First-principles data

Formula & Symmetry & System & Functional & Remark & Result \\
\hline
tetragonal Au2Si2Y & I4/mmm, #139 & - & r2SCAN + SOC + Boltzmann transport & the same calculation in r2SCAN missed its lab check & EMFP at 295 K, ∥ a (ρλ product / phonon-limited resistivity) 8.83 nm; electron mean free path λ along c at 295 K, from the ρλ product and the phonon-limited resistivity 8.05 nm; a-axis electron mean free path at 295 K (current-weighted average) 9.49 nm; current-weighted average electronic mean free path in the c direction at 295 K 8.43 nm \\
clean (0001) surface of ruthenium & - & F atom (in F5Mo; bonded to Mo, and to Ru of the surface; F-Mo 1.98 Å, F-surface Ru 2.17 Å; one of 2 alike) of the adsorbed product of the step MoF6 → MoF5* + F*, at a coverage of 0.99/nm² & PBEsol ΔSCF on r2SCAN+rVV10 geometries & its lab check passed, but had no case like this; the product may have lower forms & F 1s core-level binding energy relative to E_F (calibrated against one experimental peak) 684.19 eV \\
unpassivated, adsorbate-free Ge(001) surface, 2×1 & - & reaction SiH2Cl2(g) → SiHCl2* + H* (dissociative adsorption; SiHCl2 goes to the Ge atom and H to the Si atom) at the two atoms of one dimer (bare Ge and bare Si), slab model with a 2.56 nm² lateral cell & HSE06-D3(BJ)//r2SCAN+rVV10 & not checked against measurements & binding energy before reaction (negative if bound) -0.71 eV; reaction energy with the separated reactants as the zero of energy, to the product -2.20 eV \\
NH2/H-terminated Si(100)-(2×1) (one of each per dimer, all NH2 on the same side of the dimer row) & - & band of the scissor of NH2 bonded to Si (4 modes per cell) at the reacting site before the step N-H* + MoO2Cl2 → N-MoO2Cl* + HCl, computational cell 1.2 nm² in area & rev-vdW-DF2 & not checked against measurements & IR band intensity per simulation cell (electric field along the surface normal) 39 km/mol \\
water-induced Ga–As bond scission in aqueous Ga(OH)2(H2O)-AsH2 (a molecular model of GaAs) & - & hydrolyzed in pure water, 6 more waters included explicitly & r2SCAN-D4/SMD//B3LYP-D4 & this method missed its lab check; the metal has fewer neighbors than in many solids, so may react far more easily than its film; the metal may hold too few waters; ωB97M-V's barriers on metals are below measured ones & free energy of activation ΔG_act (25 °C, max. rise from reactants or any prior minimum) 67.7 kJ mol⁻¹; log10 of the reaction rate per bond in 1/s from the Eyring equation for pure water at 25 °C 0.9 \\
m-HfO2 & - & Mg_Hf, spin magnetic moments of 2 and 1 μB in charge states +2 and +1, respectively & DD-r2SCAN & the same atoms are lower as another defect; the host also self-traps holes; from an extrapolated curve; such barriers missed their lab check, and real ones can be far lower & classical barrier for hole capture at charge state +1 (configuration-coordinate diagram) 0.07 eV; Marcus-theory energy barrier to hole capture, initial charge +1 0.08 eV \\
reaction Mo(cyclo[CCHCHCHCH])(Cp)* → Mo(Cp)* + cyclo[CCHCHCHCH]* on Si-terminated tetragonal MoSi2(112) & - & - & harmonic transition-state theory on rev-vdW-DF2 & this method missed its lab check on barriers & log10 k_fwd (s⁻¹) at 200 °C 8.0; log10 k_fwd (s⁻¹) at 300 °C 9.1; log10 k_fwd (s⁻¹) at 400 °C 9.8; log10 k_b (s⁻¹ per site, unit coverages) at 300 °C -0.1 \\
InGaZnO4 in the amorphous phase & - & In atom (with a share of the trapped electrons; neighbours O at 2.18, 2.19, 2.21, 2.24 and 2.40 Å; nearest metal In at 2.81 Å; 5.38 Å from the defect) at interstitial H (charge -1; as a hydroxyl; nearest metals Zn at 2.2 Å, Zn at 2.3 Å, Ga at 2.4 Å, In at 2.7 Å and In at 3.0 Å) & HSE06 ΔSCF on r2SCAN geometries & not checked against measurements; a learned potential made the glass; it may ionize in a larger cell; metals trap two of the electrons, and in HSE06 such forms are almost never as stable as charge +1; includes a lasting rearrangement of the glass; without the cell's charged background, about 0.2 eV higher per unit of positive charge & In 3d core-level binding energy shift relative to the In average in the defect-free film -0.64 eV \\